bare Ru(0001), intact adsorbed TiF4, coverage 0.99 per nm²; r2SCAN on r2SCAN+rVV10 geometries; Φ (with adsorbate): 5.56 eV
adsorbate-free Si(111)-2×2 surface with adatoms, band of the rock of AsH2 bonded to Si (one mode per cell) at the reacting site after the step AsH3(g) → AsH2* + H* (at an adatom and the nearest rest atom (bare Si and bare Si)), simulation cell of 1.5 nm²; r2SCAN+rVV10 (remark: the product may have lower forms); harm. freq.: 602 1/cm; harmonic frequency of the deuterated isotopologue (D replacing H): 438 1/cm
amorphous 5:1:6 indium-gallium-zinc oxide, Zn atom (bonded to 5 O; to 4 O without the defect; 2.73 Å from the defect) at an O vacancy holding two H (charge +2; as one H on metal and a hydroxyl; the missing O was bonded to 1 In and 2 Zn; nearest metals Zn at 1.9 Å, Zn at 2.0 Å, In at 2.2 Å, Zn at 2.7 Å and Zn at 3.1 Å); HSE06 on r2SCAN geometries (remark: such values missed their lab check; a learned potential made the glass); ⁶⁷Zn NMR quadrupolar coupling parameter C_Q: 15.8 MHz
non-crystalline HfOF2, ligand transfer F* + HCl → Cl* + HF, which hands Cl to a top Hf atom (originally bonded to 6 F), cell area 1.39 nm²; transition-state theory on r2SCAN+rVV10 (remark: this method missed its lab check on barriers; one site of one small amorphous model; the barrier may be largely the molecule's release from another site; the products lie above the transition state); log10 of the reaction rate per free site (s⁻¹) from the gas at 1 Torr and 150 °C: 1.6; log10 of the reaction rate per free site (s⁻¹) from the gas at 1 Torr and 250 °C: 1.7; log10 of the reaction rate per free site (s⁻¹) from the gas at 1 Torr and 350 °C: 1.9; log10 k_ads→TS (s⁻¹) at 150 °C, adsorbed state as reactant: 5.5; log10 k_ads→TS (s⁻¹) at 250 °C, adsorbed state as reactant: 6.8; log10 k_ads→TS (s⁻¹) at 350 °C, adsorbed state as reactant: 7.8
SiOₓ glass (x = 1.5, simulated as Si44O66), reaction Si-O + HCl → Si-Cl + H-O of one molecule with one Si-O bond, minimum encountered when sampling such bonds; PBE0-D3(BJ) on r2SCAN+rVV10 geometries (remark: the same calculation in r2SCAN+rVV10 missed its lab check on reaction energies; the glass is a bond-switching model); reaction energy ΔE referenced to the isolated molecule and the bare glass, negative if favorable: -0.21 eV
β-Si3N4(0001) with 6.0 NH2 and 6.0 NH per nm², etch step (*N)ZrF3 + HF(g) + H2O(g) → *NH + H2O(g) + ZrF4(g) (HF breaking the last Zr-N back bond, with H2O as the proton's relay; once the site has reacted with 2 HF; Zr in place of the reacting Si atom; the site also has a dative bond to *NH2), 1.50 nm² cell; HSE06-D3(BJ)//r2SCAN+rVV10; calculated gap between the highest occupied and lowest unoccupied levels of the thin slab before reaction, including surface states: 4.67 eV; highest occupied orbital energy of the initial slab on the absolute vacuum scale: -5.69 eV; slab conduction band minimum (CBM) including surface states, relative to vacuum, before reaction: -1.01 eV; calculated electronic gap of the thin product slab (surface states included, no gas-phase products present): 4.17 eV; vacuum-referenced energy of the slab's highest occupied state after reaction and desorption of any volatile product: -4.90 eV; lowest unoccupied eigenvalue of the reacted slab, referenced to the vacuum level, with no gas-phase products present: -0.73 eV
cobalt interstitial in amorphous TeO2, charge state +3, E_F at midgap, averaged over the lowest-energy site of each cell; HSE06 on r2SCAN geometries (remark: not checked against measurements; a learned potential made the glass); incorporation energy relative to an isolated Co atom: -3.45 eV
2H-MoS2, C_S-Se_S pair, 2H polytype, at the measured lattice, charge 0, C3v symmetry, local vibrational mode: the 2nd highest of 3; r2SCAN; harm. freq.: 594 1/cm; harmonic frequency with ¹³C substituted for ¹²C at the defect C atom: 575 1/cm
pristine Nb(110), ordered monolayer of the phosphonic acid C4H11O3P (R-PO(OH)2 → RPO3H* + ½ H2, R = butyl), 5.21 molecules per square nanometre, with 2 in the computational cell; BEEF-vdW on rev-vdW-DF2 geometries (remark: not checked against measurements); reaction energy per molecule relative to the uncoated surface and gas-phase molecules (negative = favorable): -2.60 eV; substrate work function before coating: 4.68 eV
oxidative attack of H2O2 on the In–As bond of the In(OH)2(H2O)–AsH2 cluster model of InAs in water, with 4 extra water molecules treated explicitly, 1 mol L⁻¹ etchant, oxidation via a multistep mechanism; ωB97M-V/SMD//B3LYP-D4 (remark: this method missed its lab check; probably too high, as this functional overestimates saddles with a long O-O bond; includes the metal's uptake of water; the metal may hold too few waters); Gibbs energy of the first transition state relative to the separated reactants, As-O forms, O-O breaks and 2 H transfers, 25 °C: 102.8 kJ mol⁻¹
ordered AlSb0.75As0.25 (space group P-43m), Na_Al center, alloy with ordered site occupancies; r2SCAN+rVV10 with HSE06 band edges (remark: spin-orbit coupling matters here, and is left out); charge-state transition level (-/2-) referenced to the VBM: 0.74 eV; charge-state transition level (-/2-) under the CBM: 0.68 eV
cubic Y2O3 (space group Ia-3), vacancy of O next to a vacancy of Y, charge 0, spin 1/2, on the Y site with 6 O at a mean 2.28 Å, about C1 symmetry, nucleus: O with 3 Y at 2.18 to 2.21 Å, 3.18 Å from the atom with the most spin; r2SCAN on HSE06 geometries (remark: this charge is never the stable one); eQV_zz/h at the ¹⁷O nucleus: -1.02 MHz; spin-up minus spin-down electron count in the atom's Voronoi cell: 0.047 electrons
O-site N near the a-HfO2/a-InGa3Zn2O8 interface, depth in a-InGa3Zn2O8 = 0.6 Å, relative to interface 1; HSE06 (remark: one site in one model; a metastable level; the glass itself may hold the carrier; includes a wider rearrangement of the stack; this method missed its lab check); (+4/+3) charge transition level above the a-InGa3Zn2O8 VBM: 2.03 eV
amorphous 1:4:1 indium-gallium-zinc oxide, Ga atom (bonded to 4 O; 3.02 Å from the defect) at an O vacancy holding two H (charge +2; as one H on metal and a hydroxyl; the missing O was bonded to 2 Ga and 1 Zn; nearest metals Ga at 1.9 Å, Ga at 2.2 Å, Zn at 2.6 Å, Ga at 3.0 Å and Ga at 3.6 Å); HSE06 on r2SCAN geometries (remark: such values missed their lab check; a learned potential made the glass); C_Q(⁷¹Ga): -11.6 MHz
AlN with 6.25% cation-site Zr doping compensated by 2.08% cation-site vacancies in the layered-hexagonal (h-BN-type) phase, layers held planar, lattice-matched in plane to wurtzite (0001), biaxially strained by 0%, one SQS supercell (Al44Zr3N48); HSE06 on r2SCAN+rVV10 geometries (remark: not checked against measurements); valence-band maximum (VBM) position vs. that of the WZ film, with energies lined up at the anions: 0.26 eV; ΔE_c (conduction-band edge minus that of the wurtzite film, anion-referenced): 0.14 eV
pristine wurtzite ZnO(10-10), etch step *ZnF + HF(g) → *ZnF-F + H (on 1 O), where F is shared with Zn (HF splitting its H-F bond; once the site has reacted with 1 HF), in-plane cell area of 1.34 nm²; r2SCAN+rVV10 (remark: charges from the smooth valence density); net Bader charge on the Zn atom involved in the reaction at the transition state: 1.36 e; net Bader charge on the O atom involved in the reaction at the transition state: -1.29 e; net Bader charge on the F atom involved in the reaction at the transition state: -0.77 e; net Bader charge on the H atom involved in the reaction at the transition state: 0.68 e
HfO2 (space group Pca21), F_O-Sr_Hf pair, charge 0, spin 1/2, on the O site with 3 Hf at a mean 2.10 Å, about C1 symmetry, nucleus: Hf with 7 O at 2.02 to 2.27 Å, 2.08 Å from the atom with the most spin; r2SCAN on HSE06 geometries (remark: this charge is never the stable one; the electron may be partly the host's own; the isotropic part lacks core polarization); isotropic component of the ¹⁷⁷Hf hyperfine tensor: -23.0 MHz; dipolar ¹⁷⁷Hf hyperfine coupling constant T (A∥ = a_iso + 2T): -0.76 MHz
aq. HO2⁻ oxidation of GeF3-SnH3 (Ge-Sn bond, cluster model for GeSn), with 3 extra water molecules treated explicitly, 1 mol L⁻¹ etchant, oxidation via a multistep mechanism; LC-ωPBE-D3(BJ)/SMD//B3LYP-D4 (remark: this method missed its lab check; no saddle was found, so a constrained structure stands in for it); relative free energy of TS2 at 25 °C (Ge-O bond formation, separated reactants taken as zero): 33.3 kJ mol⁻¹
monoclinic HfO2(001) on amorphous SiO2, O atom (bonded to 1 Si at 1.59 Å and 1 Hf at 1.96 Å with an angle of 154°; 3.2 Å from the defect's centre; 1.5 Å into the amorphous SiO2 from the interface) at an O vacancy with added 2 H (charge 0; 1.2 Å into the monoclinic HfO2 from the interface) in a stack; HSE06 ΔSCF (remark: atoms' shifts narrowly missed their lab check; one small model of the interface; includes this model's interface dipole); ΔE_B(O 1s) relative to the average inside defect-free monoclinic HfO2: 0.04 eV
an adatom of S on free-standing monolayer InSe; rev-vdW-DF2 (remark: not checked against measurements); neutral formation energy referenced to α-S: 1.09 eV
non-crystalline Hf2Si2O5N2, reaction Si-O + NH3 → Si-NH2 + H-O of one molecule with one Si-O bond, scission of a representative 1.65 Å Si–O bond, attacked Si attached to 2 O and 2 N, leaving-group O to 1 Si and 2 Hf at 85° and 133° relative to the scissile bond; r2SCAN+rVV10 (remark: barely checked against measurements; a learned potential made the glass; other bonds change too; probably about 0.2 eV too low, to judge by coupled cluster on molecules; the search is unsure in glasses with a metal; the highest of 2 saddles; includes a lasting rearrangement of the glass; a higher saddle may lie on the way); energy of the transition state with respect to the separated reactants (free molecule and glass): 2.96 eV
F on N's site with added H near the interface of SiO2 on the polar faces of GaN, 3.2 Å deep in GaN, interface 1, Ga-face (0001) GaN/SiO2; r2SCAN (remark: one site in one model; an unsure charge correction; its depth differs with its charge; the same calculation in HSE06 missed its lab check); +3/+1 trap level above the GaN valence band edge: 0.90 eV
dysprosium sesquioxide (Dy$_2$O$_3$) (space group Ia$\bar{3}$, No. 206), substitutional Pd impurity at the Dy site, Wyckoff 8a site, 6-fold coordinated by O, mean neighbour distance 2.28 Å; G0W0@r2SCAN + r2SCAN relaxation energies (remark: less sure for a partly filled d or f shell; a charge may not be stable; the host's gap may be too narrow; not converged with the cell's size; not checked against measurements); charge-state transition level (2-/3-) referenced to the VBM: 4.26 eV
MFM capacitor at V = 0 (film: Pca21 ZrO2 (111), both electrodes: Ru (0001)), 6 cation planes thick, hcp Ru strained to fit the film, abrupt single-domain model, polarization counted from cubic fluorite, with 1/2 O removed for each outermost cation at its top interface, polarized toward the top interface, at the interface that the polarization points toward; r2SCAN+rVV10 (remark: not checked against measurements); d(outermost film cations–first electrode plane): 2.47 Å; first-layer buckling of the electrode: 0.14 Å; net Bader charge on the half of the electrode adjacent to the interface: -3.74 e/nm²; average net charge on the film's outermost oxygen atoms from Bader analysis: -1.28 e; height of the film's outermost O atom relative to its last cation plane: 0.41 Å
α-cristobalite SiO2(101) with 2.4 –O–Si(CH₃)₃ and 2.4 OH per nm², one impact of a neutral 25 eV Ar atom, incident along the normal, on a line that passes 1.79 Å from H 0.4 Å above the top and 1.19 Å from H 0.1 Å below the top, slab at 0 K, at the moment of the greatest force on the projectile; r2SCAN+rVV10 on r2SCAN geometries (remark: not checked against measurements; one trajectory, not a mean); PE vs. resting slab + distant projectile: 13.65 eV
4H-SiC (space group P63mc), Mg_Si-P_Si pair, 4H polytype, charge -1, C1 symmetry, local vibrational mode: the 2nd highest of 2, mostly of atoms other than the defect's P, in a phonon gap; r2SCAN (remark: its lab check passed, but had no case like this); harm. freq.: 677 1/cm; harmonic frequency with ¹³C replacing one ¹²C atom 1.74 Å from the defect's P: 661 1/cm
second intermediate along the pathway by which HF breaks the Hf–O bond of Hf(OH)3-OHf(OH)3 (a cluster representing HfO2) in water, no further explicit waters, etchant at 1 mol/L, a path on which the metal first binds the new group; at this point: with the bond whole and a new group other than water on the metal; ωB97M-V/SMD//B3LYP-D4; Hf-O Wiberg bond order (bond to the leaving group): 0.39; central Hf atomic charge (IAO): 1.83 e; IAO partial charge of the leaving oxygen atom: -0.80 e; bond order (Wiberg) of the new Hf–F linkage: 0.68
diamond (C), Pt_C center, μ_tot(q = -1) = 3 μB, μ_tot(q = -2) = 2 μB; DD-r2SCAN; configuration-coordinate difference ΔQ between the q = -1 and q = -2 equilibrium geometries: 1.46 amu^½ Å; ΔR_max between charge states -1 and -2: 0.10 Å
SiH3N(CH3)2 on CH2CHCH2-covered, Si-terminated NiSi2(111) (CH2CHCH2 coverage 5.2 nm⁻²), A = 1.15 nm²; optB88-vdW//rev-vdW-DF2 (remark: the same calculation in rev-vdW-DF2 missed its lab check on clean surfaces; the surface itself rearranges; the layer has a lower arrangement that the search missed; the search may have missed a lower arrangement of the layer; it binds differently on the clean surface); adsorption energy relative to that on the clean surface (positive = destabilized): 0.28 eV
TiN(001)/m-HfO2(010)/TiN(001) stack with 3.7 excess O nm⁻² and an interstitial F, embedded 2.3 Å in the electrode at interface 1, 9.4×10¹³ cm⁻²; HSE06 (remark: one site in one model; the defect moves or rebonds away from this site; another form of the defect shifts it differently; only its sign was checked against measurements); change in the barrier to electrons at the gate electrode (positive when the effective work function goes up): -0.26 eV
clean (1-102) face of Al2O3 in the alpha phase, C atom (bonded to 3 H and C) of intact adsorbed EtOH, 0.82 nm⁻² coverage; HSE06 ΔSCF on r2SCAN+rVV10 geometries (remark: not checked against measurements); C 1s chemical shift relative to C bonded to 3 H and C in gas-phase EtOH: -0.17 eV
CoSi2 (space group Fm-3m), (111) cleavage through a layer of substitutional Ru on Co sites, fluorite prototype, 2.05 Ru/nm² or 1 per 4 primitive cells in the plane, uncharged cell, cleavage between planes with d = 1.53 Å, Si outermost on both fracture surfaces; r2SCAN; cohesive stress at a rigid separation of 2.2 Å: 2.16 GPa